{"compound": "YLi2RbCl6", "space_group": "R-3, No. 148", "method": "MACE-MPA-0 (machine-learned potential)", "formation energy from the elements [eV/atom]": -2.17}
{"compound": "Ag3AlGa2S6", "space_group": "P31m", "method": "HSE06", "formation energy from the elements [eV/atom]": -0.58}
{"compound": "LaLuCu2O6", "space_group": "R32", "method": "r2SCAN", "formation energy from the elements [eV/atom]": -2.22}
{"compound": "PdNi3Co12", "space_group": "P-6m2, No. 187", "method": "PET-OMat-S (machine-learned potential)", "formation energy from the elements [eV/atom]": 0.01}
{"compound": "Bi2InSbTe6", "space_group": "Imm2", "method": "BEEF-vdW", "remark": "doubtful: it includes the strain energy of another functional's geometry", "formation energy from the elements [eV/atom]": -0.03}
{"compound": "Ta3SrBa3NaO12", "space_group": "R-3m, No. 166", "method": "r2SCAN", "formation energy from the elements [eV/atom]": -3.17}
{"compound": "SnMnAgTlBr6", "space_group": "R3, No. 146", "method": "HSE06", "formation energy from the elements [eV/atom]": -0.93}
{"compound": "W4B3", "space_group": "C2/m", "method": "PET-OMat-S (machine-learned potential)", "formation energy from the elements [eV/atom]": -0.24}
{"compound": "GaNb4Ge", "space_group": "P4/mcc, No. 124", "method": "PET-OMAD-S (machine-learned potential)", "formation energy from the elements [eV/atom]": -0.37}
{"compound": "Cu3PdPt2", "space_group": "P4/mmm, No. 123", "method": "MS-B86bl", "remark": "doubtful: it includes the strain energy of another functional's geometry", "formation energy from the elements [eV/atom]": -0.12}
{"compound": "WTi4Ge3", "space_group": "I4/mcm, No. 140", "method": "HSE06", "remark": "doubtful: it includes the strain energy of another functional's geometry", "formation energy from the elements [eV/atom]": -0.64}
{"compound": "Al5CuNi2Ti2", "space_group": "P4/mbm, No. 127", "method": "MACE-MPA-0 (machine-learned potential)", "formation energy from the elements [eV/atom]": -0.44}